First-principles data

Ba in the Cu matrix (T = 650 K) was studied in r2SCAN meta-GGA, where its free energy of grain boundary segregation equals -2.26 eV, its segregation energy at the most favorable site equals -2.83 eV and its solute misfit volume equals 25.4 Å3.